With HSE06+D3, we obtain for a sheet of HfSnS4 (C2/c) (2 layers) a theoretical Eg (direct) of 2.116 eV and a harmonic mean of the directional hole effective masses of 0.655 mₑ. With HSE12, we obtain for a 2D sheet of BiSF (P3m1) (1 layer) a theoretical Eg (direct) of 3.297 eV.